First-principles data

r2SCAN+rVV10 shifted to the HSE06 gap gives PuNa2Cs2S4 (space group C2/m, #12) a computed onset above band gap of 0.07 eV, an onset of direct absorption at 10 per μm of 2.38 eV, a direct absorption at 589 nm of 0.55 per μm and an efficiency of an ideal solar cell 0.5 μm thick by direct absorption of 19.5 %. r2SCAN+U gives Mo2MnBa3O9 (space group C2, #5) a mean spins with what they induce (Mn) of 5 μB and a mean spins with what they induce (Mo) of 1 μB. r2SCAN gives Pd6BiSe (space group R-3m) a states at Fermi level with spin-orbit coupling of 0.58 per eV per atom. r2SCAN gives Ca2Ru3O8 (space group C2/m) a net moment of 0.00 μB/atom. r2SCAN with spin–orbit coupling gives Co3TlO6 (space group C2/m, #12) a valence spin splitting of 0.00 meV, a valence spin splitting coefficient α of 0.00 eV Å, a conduction spin splitting of 0.00 meV and a conduction spin splitting coefficient α of 0.00 eV Å. r2SCAN predicts that Hf3CP2 (space group P-3m1) has an interband ε2 (3 eV) of 12 and an interband ε2 (5 eV) of 9.8. r2SCAN gives Sn3Nb12Ge (space group Pmmm, #47) a colour CIELAB (L*) of 79, a colour CIELAB (a*) of 0.00, a colour CIELAB (b*) of 2 and a colour CIELAB (C*) of 2. r2SCAN gives Sr3Ga11 (space group Immm) a wavelength (dip in reflectance) of 660 nm and a reflectance (dip in reflectance) of 61 %. r2SCAN predicts that Pt2CeSrAs2 (space group P-3m1, #164) has a sizes of spin moments (with spin-orbit coupling, Ce) of 0.81 μB and a net spin moment (with spin-orbit coupling) of 0.76 μB per formula unit. r2SCAN gives ZnCeAsN (space group R-3m, #166) a quadrupole coupling size (As) of 18.9 MHz, a highest NQR line (As) of 9.45 MHz, a field gradient Vzz (N) of -0.68 ×10²¹ V/m², a field gradient's asymmetry (N) of 0.00, a quadrupole coupling size (N) of 0.338 MHz and a highest NQR line (N) of 0.253 MHz. r2SCAN gives K2ZrP2O8 (space group P-3, #147) a field gradient Vzz (K) of -2.12 ×10²¹ V/m², a field gradient's asymmetry (K) of 0.00, a quadrupole coupling size (K) of 3.10 MHz, a highest NQR line (K) of 1.55 MHz, a field gradient Vzz (Zr) of -0.28 ×10²¹ V/m² and a field gradient's asymmetry (Zr) of 0.00. r2SCAN gives AlZn2Mg3Y3 (space group P-62m, #189) a colour CIELAB (L*) of 84, a colour CIELAB (a*) of -1, a colour CIELAB (b*) of 4 and a colour CIELAB (C*) of 5.